Calculated properties

Within rev-vdW-DF2, a single Y adatom supported on a MoTe<sub>2</sub> monolayer sheet (remark: the same calculation in r2SCAN+rVV10 missed its lab check on barriers; a closer site of lower spin may have been missed) is found to have a ΔE<sub>hop</sub>, easy direction of 0.438 eV.
rutile GeO<sub>2</sub> (P42/mnm) with Nb at 4.17% of the Ge positions and a dopant density of 1.5 × 10²¹ /cm³ (neutral dopants in a periodic supercell, undoped r2SCAN lattice parameters, without SOC) was studied in HSE06 on r²SCAN geometries (remark: not checked against measurements), where its calculated mean energy of the majority-spin Nb d level in the gap relative to the VBM equals 2.53 eV, its calculated minimum energy of the spin-majority Nb d level in the band gap, measured from the valence band maximum equals 2.53 eV, its calculated upper edge of the majority-spin Nb d in-gap level relative to the VBM equals 2.54 eV, its occupation of the Nb d level in the gap, majority spin equals 100 % and its Nb contribution to the Nb d level within the band gap, majority-spin channel equals 80 %.
the aqueous cleavage of the Si-O bond of Si(OH)3-OSiH3 (a cluster model of SiO2) by H3PO4 (1 further explicit water, etchant at 1 mol/L, associative path) was studied in ωB97M-V/SMD//B3LYP-D4 (remark: this method missed its lab check), where its gas-phase electronic energy component of the Gibbs free energy of activation at 25 °C equals -36.2 kJ mol⁻¹, its implicit-solvent correction to the activation free energy at 25 °C equals 43.9 kJ mol⁻¹, its ZPE part of the Gibbs barrier (25 °C) equals 7.6 kJ mol⁻¹, its thermal enthalpy correction to ΔG‡ (excluding ZPE) at 25 °C equals -7.1 kJ mol⁻¹ and its entropic component of the activation free energy (−TΔS, 25 °C) equals 68.7 kJ mol⁻¹.
The etch step *Ta + *OH + HF(g) + H2O(g) → *Ta-F + H2O(g) + H2O(g) (HF turning OH into H2O, with H2O as the proton's relay) on OH-terminated amorphous Ta<sub>2</sub>O<sub>5</sub> (4.7 OH nm⁻²) (at a site with one Ta that starts bonded to O at 1.88, O at 1.89, O at 1.90, O at 1.91 and O at 2.05 Å, 1.27 nm² cell) was studied in RPBE//r²SCAN+rVV10 (remark: not checked against measurements; a better way to the gas may need less; one patch of a glass that a learned potential made; the surface is metastable, as it has a lower form), where its product desorption energy (total for both gas molecules) equals 0.70 eV.
Within r2SCAN, an O atom (bonded to 2 In and 1 Ga; 3.07 Å from the defect) at an O vacancy with one H 3.5 Å away (charge -1; as H on metal; the missing O was bonded to 2 In and 1 Zn; the metals nearest to the vacant site are In at 1.6 Å, Zn at 1.7 Å, Zn at 1.8 Å, In at 3.6 Å and Zn at 4.0 Å) in amorphous In-Ga-Zn-O (In:Ga:Zn = 2:1:2) (remark: such values missed their lab check; a learned potential made the glass; metals trap two of the electrons, and in HSE06 such forms are almost never as stable as charge +1) is found to have a NQCC C_Q for ¹⁷O of 3.62 MHz and an electric-field-gradient (EFG) asymmetry η of 0.85.
Within RPBE//rev-vdW-DF2, the CH<sub>3</sub>CH<sub>2</sub>OH* → CH<sub>3</sub>CH<sub>2</sub>O* + H* step on rhodium(111) carrying 2.5 preadsorbed N,N'-dimethylacetamidinate (Me-amd) ligands per nm² (1.57 nm² cell, Me-amd: N,N'-dimethylacetamidinate) (remark: the reactant is unbound in this method, so this means little) is found to have an E<sub>a</sub> from the adsorbed reactant of 1.04 eV.
Within RPBE on rescaled rev-vdW-DF2 geometries, an interstitial S atom just below the stepped (10-15) surface of ruthenium (1.0 S/nm², most stable site at depth ≤ 2.15 Å) (remark: the same calculation in rev-vdW-DF2 missed its lab check on pure metals; a host atom moved far off its site; metastable, as a structure with a displaced host atom lies lower) is found to have a ΔE<sub>abs</sub> of S vs. gas-phase H<sub>2</sub>S − H<sub>2</sub> (negative = exothermic) of 1.69 eV and an energy relative to adsorbed S of 3.98 eV.
Within HSE06, In_Al defect near the interface between amorphous Al<sub>2</sub>O<sub>3</sub> and the amorphous InGaZnO<sub>4</sub> beneath it (a-Al<sub>2</sub>O<sub>3</sub> side, 0.4 Å from interface 2, site with 4 O nearest neighbors) (remark: one site in one model) is found to have a net spin moment of the cell at charge 0 of 0.00 Bohr magnetons, a distance from the In atom to its nearest bonded neighbor, O, in the 0 charge state of 1.975 Å and a partial charge of the indium atom from intrinsic atomic orbitals, charge state 0 of 1.27 e.
Zn at the Al position next to Zr at the Al position (ZnAl–ZrAl) in corundum (Al<sub>2</sub>O<sub>3</sub>) (in the q = 0 charge state) was studied in r2SCAN, where its O Bader charge averaged over 2 atoms located 4.6 Å from the center of the defect equals -1.68 e.
the •Si≡O3 defect near the interface of SiO<sub>2</sub> on Si-strained Si<sub>0.5</sub>Ge<sub>0.5</sub>(001) (3.6 Å into the amorphous SiO2 from interface 2, total charge 0, reaction: Si-F + H2O → Si-OH + HF) was studied in HSE06 (remark: one path at one site in one model; not checked against measurements), where its initial-state energy E<sub>IS</sub> referenced to the isolated neutral passivated dangling bond and H<sub>2</sub>O(g) equals -0.05 eV and its transition-state energy E<sub>TS</sub> referenced to the isolated neutral passivated dangling bond and H<sub>2</sub>O(g) equals 1.25 eV.
Within DD-PBE0 on HSE06 geometries, F at the C position next to Ga at the Si position (FC–GaSi) in 4H-SiC (space group P6<sub>3</sub>mc, No. 186) (4H polytype, charge +1, spin 1/2, on the hexagonal site of Si and the quasi-cubic site of C, about C1 symmetry, nucleus: Si with 3 C at 1.85 to 1.86 Å, with the most spin) (remark: this charge is never the stable one; the isotropic part lacks core polarization) is found to have a ²⁹Si isotropic hf coupling (A<sub>xx</sub> + A<sub>yy</sub> + A<sub>zz</sub>)/3 of -231 MHz and a ²⁹Si dipolar hyperfine coupling T (A∥ = a<sub>iso</sub> + 2T) of -53.3 MHz.
ruthenium–ligand bond scission Ru(CH<sub>3</sub>C(CH)C(CH<sub>2</sub>)CH<sub>3</sub>)* → Ru* + CH<sub>3</sub>C(CH)C(CH<sub>2</sub>)CH<sub>3</sub>* on Al/Ru-terminated RuAl(110) was studied in harmonic transition-state theory on optB88-vdW//rev-vdW-DF2 (remark: the same calculation in rev-vdW-DF2 missed its lab check on barriers), where its log10 of the rate constant of the forward reaction in s⁻¹ at 200 °C equals 4.3, its log10 of the rate constant of the forward reaction in s⁻¹ at 300 °C equals 5.8, its log10 of the rate constant of the forward reaction in s⁻¹ at 400 °C equals 6.8 and its log10 of the site-normalized backward rate constant in s⁻¹ at unit coverages, 300 °C equals 8.1.
A Si atom (in Cl5Si2; bonded to 3 Cl and Si) of the adsorbed product of the step O-H* + Si2Cl6 → O-Si(SiCl3)Cl2* + HCl (SiCl3 = trichlorosilyl) on (010) β-Ga<sub>2</sub>O<sub>3</sub> hydroxylated to 5.8 bridging and 5.8 terminal OH/nm² (surface coverage 0.73 nm⁻²) was studied in r²SCAN on r²SCAN+rVV10 geometries (remark: the product may have lower forms), where its ground-state Bader charge of Si equals 1.92 e, its Si Bader charge (core-hole state, incl. hole charge) equals 1.35 e and its screening electrons gained by the adsorbate with the core hole (Bader count, which overstates charge transfer) equals 0.13.
Within rev-vdW-DF2, the dissociation of adsorbed SiF<sub>2</sub>CH<sub>3</sub> into adsorbed SiFCH<sub>3</sub> and adsorbed F on the Si-terminated (021) surface of ZrSi<sub>2</sub> (c < a < b setting) is found to have a Si–F distance in the transition state, breaking bond of 2.47 Å, a modulus of the imaginary harmonic frequency of the transition structure on a rigid slab of 166 cm^-1, a net Bader charge on the adsorbate in the activated complex of -0.78 e and a ZPE correction to the forward barrier of -0.04 eV.
A Ta atom (in C6H18N3Ta; bonded to 3 N, and to 2 O of the surface) of the adsorbed product of the step O-H* + O-Ta(NMe2)4* → (O)2Ta(NMe2)3* + HNMe2 (earlier: Ta(NMe2)5 binds at O-H and loses NMe2 as HNMe2) on amorphous SiO2 with 4.1 OH per nm² (coverage 0.69 per nm²) was studied in r²SCAN ΔSCF on r²SCAN+rVV10 geometries (remark: not checked against measurements; one small patch, and a learned potential made the glass; the surface is metastable, as it has a lower form; the product may have lower forms; less sure for a transition metal in a compound), where its Ta 4f7/2 BE shift referenced to Ta bonded to 5 N in the free pentakis(dimethylamino)tantalum molecule equals 1.19 eV, its initial-state part of the Ta 4f7/2 shift (relative to Ta bonded to 5 N in gaseous Ta(NMe2)5) equals 1.54 eV and its final-state (screening) part of the Ta 4f7/2 shift (relative to Ta bonded to 5 N in gaseous Ta(NMe2)5) equals -0.35 eV.
Within HISS, Nb on Hf's site near the interface of amorphous HfO2 on amorphous SiO2 (0.2 Å into the amorphous HfO2 from interface 2, at a site bonded to 7 O, Fermi level at the VBM of amorphous HfO2, against bcc Nb and hcp Hf) (remark: one site in one model; a hybrid's energy for a metal is a doubtful reference; not checked against measurements) is found to have a formation energy of the defect with charge q = +1 of -0.41 eV and a formation energy of the defect with charge q = 0 of 3.01 eV.